Compound; Symmetry; System; Method; Mean outward NN displacement Δr around the defect [Å]; Largest atomic shift in the host crystal [Å]
Ti5VGa6; Immm; neutral Ga-on-Ti antisite (site 2 of 3), 36-atom cell; r²SCAN; -0.007; 0.135
InGa₃Al₂As₆; P1; neutral Al vacancy defect, cell size N_atoms = 36; r²SCAN; -0.198; 0.239